Computed values

Q: What does r2SCAN give for a neutral Si antisite on the Sn site in monoclinic Sn₂GeSiO₈ (P2/m, #10) (48-atom supercell, referenced to the pure elements) (remark: doubtful: it includes the strain energy of another functional's geometry)?
A: The energy of formation is -2.34 eV.